DFT results

| formula | case | theory | remark | Arrhenius activation energy of the reaction from the adsorbed state (400 °C) [eV] | log10 of the rate constant of the reaction from the adsorbed state in s⁻¹ (400 °C) | log10 of the reverse rate constant in s⁻¹ (400 °C) | log10 of the forward rate per site in s⁻¹, ignoring the reverse reaction (400 °C) |
|---|---|---|---|---|---|---|---|
| pristine TiN(100) | reaction [C4H4N]* + MoO2Cl2 → Cl* + [C4H4N]MoO2Cl* at a full inhibitor layer of pyrrole (bound by pyrrole → C4H4N* + ½ H2; 3.9 per nm²), supercell area 1.78 nm², p_gas = 10 Pa | transition-state theory on optB88-vdW//r2SCAN+rVV10 | not checked against measurements; its electronic state is in doubt; other bonds change too; with estimated vibrations | 0.71 | 7.9 | 9.7 | 4.2 |